Simulation summary

| compound | symmetry | functional | V/N [Å3/atom] |
|---|---|---|---|
| Cu5Co | No. 10 | MACE-MPA-0 (machine-learned potential) | 11.8 |